Simulation summary

rev-vdW-DF2 with spin-orbit coupling run on 4L-MoS2 in the AbA-BcB-AbA-BcB configuration, stacking read from the bottom up, capitals denote anions, electrostatically doped in a symmetric double-gate geometry, carrier temperature 300 K, ions clamped (remark: not checked against measurements) finished: carrier density in layer 3 from the bottom normalized to the total of 1×10¹³ electrons/cm² = 0.37, carrier density in layer 4 from the bottom normalized to the total of 1×10¹³ electrons/cm² = 0.15, carrier density in layer 1 from the bottom normalized to the total of 3×10¹³ electrons/cm² = 0.27, carrier density in layer 2 from the bottom normalized to the total of 3×10¹³ electrons/cm² = 0.23, carrier density in layer 3 from the bottom normalized to the total of 3×10¹³ electrons/cm² = 0.31, carrier density in layer 4 from the bottom normalized to the total of 3×10¹³ electrons/cm² = 0.20
rev-vdW-DF2 with spin-orbit coupling run on 4L MoSe2 (AbA/BcB/CaC/AbA), stacking read from the bottom up, capitals denote anions, electrostatically doped in a symmetric double-gate geometry, carrier temperature 300 K, ions clamped (remark: not checked against measurements) finished: carrier density in layer 3 from the bottom normalized to the total of 1×10¹³ electrons/cm² = 0.24, carrier density in layer 4 from the bottom normalized to the total of 1×10¹³ electrons/cm² = 0.08, carrier density in layer 1 from the bottom normalized to the total of 3×10¹³ electrons/cm² = 0.30, carrier density in layer 2 from the bottom normalized to the total of 3×10¹³ electrons/cm² = 0.32, carrier density in layer 3 from the bottom normalized to the total of 3×10¹³ electrons/cm² = 0.25, carrier density in layer 4 from the bottom normalized to the total of 3×10¹³ electrons/cm² = 0.14